Calculated properties

When anatase TiO2 (100) (bulk I41/amd, free-standing slab, 8 cation layers) (2×1 cell, with 2 NH3 taken up on each face per 72 Å² cell) is calculated with one-shot HSE06 on r2SCAN+rVV10 orbitals and geometries (remark: not checked against measurements; these methods wrongly put other TiO2 phases below rutile), the excess energy over bulk rutile (space group P42/mnm) and isolated NH3 at 0 K is 18.3 meV per cation and the energy of the bulk counterpart above bulk rutile (P42/mnm) is -90.5 meV per cation.